DFT results

formula	symmetry	case	theory	remark	energy of substitution [eV]
LaRh6Ge3As	No. 187	Zn_{Ge}, 1 in 9	rev-vdW-DF2	doubtful: it includes the strain energy of another functional's geometry	0.82
CdZn2Te3	No. 9	Cu_{Cd}, 1 in 6	DFT-PBEsol	-	1.14
UGa3	No. 221	Pb_{Ga}, 1 in 24	DFT-PBEsol	-	0.70
SrAg6In4	P3	Tl substituting for In (11-fold site), 1 in 12	r2SCAN+SOC	doubtful: it includes the strain energy of another functional's geometry	0.36
Sc2C	No. 164	Si_{C}, 1 in 9	TM	doubtful: it includes the strain energy of another functional's geometry	1.64
IrCoCuSi	No. 216	Pd_{Cu}, 1 in 8	DFT-PBEsol	-	1.00
Ga6AsSb5	No. 146	Si_{Ga} (site 4 of 4), 1 in 12	DFT-r2SCAN	-	1.50
In6GaPAs6	Cm	Sn substituting for As (site 2 of 6), 1 in 18	DFT (LDA)	doubtful: it includes the strain energy of another functional's geometry	1.31
Ti5Ni7	No. 164	Al_{Ni} (12-fold site), 1 in 21	DFT-r2SCAN	-	-0.51
TaW3Se5Te3	P3m1	P substituting for Se (site 1 of 5), 1 in 15	PET-OMAD-S (machine-learned potential)	doubtful: it includes the strain energy of another functional's geometry	0.84
B4PAsSb2	No. 25	Se_{As}, 1 in 8	revTPSS	doubtful: it includes the strain energy of another functional's geometry	1.16
Sn3AsTe2	No. 2	Se_{Te}, 1 in 12	SOGGA	doubtful: it includes the strain energy of another functional's geometry	-0.27